Calculated properties

DFT-r2SCAN predicts that Y2MgIr3Ge4 in P-4m2 has a 4d-projected local density of states at the Fermi level per eV per yttrium atom of 0.58, a 5d-projected local density of states at the Fermi level per eV per iridium atom of 0.52, a 4s-projected local density of states at the Fermi level per eV per germanium atom of 0.023 and a 4p-projected local density of states at the Fermi level per eV per germanium atom of 0.33. DFT-r2SCAN gives NiP₄ in No. 12 a 3d-projected local density of states at the Fermi level per eV per nickel atom of 0.84 and a 3p-projected local density of states at the Fermi level per eV per phosphorus atom of 0.30. r2SCAN+rVV10 gives FrV₅Te₈ in No. 12 a 3d-projected local density of states at the Fermi level per eV per vanadium atom of 0.89, a 5s-projected local density of states at the Fermi level per eV per tellurium atom of 0.006 and a 5p-projected local density of states at the Fermi level per eV per tellurium atom of 0.16. DFT-r2SCAN predicts that Y₂ScNi₂ in No. 12 has a 4d-projected local density of states at the Fermi level per eV per yttrium atom of 0.82, a 3d-projected local density of states at the Fermi level per eV per scandium atom of 0.76 and a 3d-projected local density of states at the Fermi level per eV per nickel atom of 0.27. DFT-r2SCAN gives YAg₆Ge₂ in No. 123 a 4d-projected local density of states at the Fermi level per eV per yttrium atom of 0.63, a 4d-projected local density of states at the Fermi level per eV per silver atom of 0.048, a 4s-projected local density of states at the Fermi level per eV per germanium atom of 0.059 and a 4p-projected local density of states at the Fermi level per eV per germanium atom of 0.32. DFT-r2SCAN gives Zr₅Pd₄Zn in No. 123 a 4d-projected local density of states at the Fermi level per eV per zirconium atom of 1.17, a 4d-projected local density of states at the Fermi level per eV per palladium atom of 0.32 and a 3d-projected local density of states at the Fermi level per eV per zinc atom of 0.010. DFT-r2SCAN gives Ti2TaIn in P4/mmm a 3d-projected local density of states at the Fermi level per eV per titanium atom of 0.80, a 5d-projected local density of states at the Fermi level per eV per tantalum atom of 0.55, a 5s-projected local density of states at the Fermi level per eV per indium atom of 0.013 and a 5p-projected local density of states at the Fermi level per eV per indium atom of 0.28. DFT-r2SCAN predicts that Ag₄AuF in No. 123 has a 4d-projected local density of states at the Fermi level per eV per silver atom of 0.040, a 5d-projected local density of states at the Fermi level per eV per gold atom of 0.072 and a 2p-projected local density of states at the Fermi level per eV per fluorine atom of 0.060. DFT-r2SCAN predicts that Ca₂Rh₃IrSi₄ in No. 115 has a 3d-projected local density of states at the Fermi level per eV per calcium atom of 0.34, a 4d-projected local density of states at the Fermi level per eV per rhodium atom of 0.42, a 5d-projected local density of states at the Fermi level per eV per iridium atom of 0.24 and a 3p-projected local density of states at the Fermi level per eV per silicon atom of 0.40. DFT-r2SCAN gives Ta₅Cr in No. 12 a 5d-projected local density of states at the Fermi level per eV per tantalum atom of 0.90 and a 3d-projected local density of states at the Fermi level per eV per chromium atom of 1.11. DFT-r2SCAN gives Hf₄AlP in No. 124 a 5d-projected local density of states at the Fermi level per eV per hafnium atom of 0.46, a 3p-projected local density of states at the Fermi level per eV per aluminum atom of 0.21 and a 3p-projected local density of states at the Fermi level per eV per phosphorus atom of 0.068. DFT-r2SCAN gives Y₂CuSe in No. 63 a 4d-projected local density of states at the Fermi level per eV per yttrium atom of 0.75, a 3d-projected local density of states at the Fermi level per eV per copper atom of 0.078 and a 4p-projected local density of states at the Fermi level per eV per selenium atom of 0.072. DFT-r2SCAN gives ZrNiSi2 in Cmcm a 4d-projected local density of states at the Fermi level per eV per zirconium atom of 0.45, a 3d-projected local density of states at the Fermi level per eV per nickel atom of 0.094 and a 3p-projected local density of states at the Fermi level per eV per silicon atom of 0.062. DFT-r2SCAN predicts that PrCoSi in No. 129 has a 5d-projected local density of states at the Fermi level per eV per praseodymium atom of 0.39, a 3d-projected local density of states at the Fermi level per eV per cobalt atom of 0.28 and a 3p-projected local density of states at the Fermi level per eV per silicon atom of 0.19. DFT-r2SCAN predicts that Ag2Mn3S6 in C2/m has a 4d-projected local density of states at the Fermi level per eV per silver atom of 0.039, a 3d-projected local density of states at the Fermi level per eV per manganese atom of 0.17 and a 3p-projected local density of states at the Fermi level per eV per sulfur atom of 0.16. DFT-r2SCAN predicts that Hf₃TaC₄ in No. 166 has a 5d-projected local density of states at the Fermi level per eV per hafnium atom of 0.16, a 5d-projected local density of states at the Fermi level per eV per tantalum atom of 0.47 and a 2p-projected local density of states at the Fermi level per eV per carbon atom of 0.15.